## Mg2AgO6Br [R3]
r2SCAN meta-GGA results
density ρ: 4.888 g/cc
lattice parameter a: 5.337 Å
c: 13.73 Å

## Ti$_4$AlGeC$_2$ [P$\bar{6}$m2]
HSE06 hybrid DFT results
computed E$_g$: 0.00 eV

## CoRuAg$_{16}$ [C2/m]
MACE-MPA-0 (machine-learned potential) results
min. optical phonon freq. at Γ (imag. as negative): 63.25 cm-1

## Ba$_4$SnF$_{10}$ [I4/m]
HSE06 hybrid DFT results
computed E$_g$: 6.05 eV

## V$_3$Mn$_4$Ga [R$\bar{3}$m]
MACE-MPA-0 (machine-learned potential) results
min. optical phonon freq. at Γ (imag. as negative): 169.2 cm-1

## CsCrP$_2$S$_7$ [C2]
DFT-LDA results
remark: doubtful: it includes the strain energy of another functional's geometry
formation energy from the elements: -0.66 eV atom⁻¹

## MgCd2Zn2O5 [P1], P1 order
r2SCAN0 results
computed E$_g$: 2.93 eV

## Ti$_4$CoCu$_8$Al$_3$ [P4/mmm]
HSE06 hybrid DFT results
remark: doubtful: the cell isn't fully relaxed
net magnetization: 0.40 μB/atom

## C$_4$H$_8$N$_2$S$_2$ [C2/c]
r2SCAN+rVV10 results
electron band mass: 1.00 mₑ

## LaPtGa2 [Cmmm], -1.5% biaxial strain in the (010) plane
PET-OMat-S (machine-learned potential) results
volume per atom: 21.3 Å^3/atom

## WCo$_2$Ni [P4/mmm]
DFT-LDA results
mean magnitude of the group velocity on the Fermi surface: 2.486 10⁵ m/s

## Sc2Rh4Ag2B [I4/mmm]
MACE-MPA-0 (machine-learned potential) results
min. optical phonon freq. at Γ (imag. as negative): 64.85 cm-1

## Hg$_3$Be$_2$S$_5$ [R3m]
HSE06 hybrid DFT results
computed lowest direct band-gap energy E$_{dir}$: 1.032 eV

## Y$_3$Zn$_4$Al$_2$ [C2/m]
HSE06 hybrid DFT results
formation energy from the elements: -0.49 eV atom⁻¹

## ZnZrO$_3$ [R3c]
DFT (PBEsol) results
min. optical phonon freq. at Γ (imag. as negative): 87.74 cm-1

## Zr$_2$TiSn$_2$Se$_{10}$ [P3m1]
r2SCAN+rVV10 results
lattice parameter a: 3.766 Å
c: 30.91 Å
density ρ: 5.500 g/cc
mean nearest-neighbour distance: 2.675 Å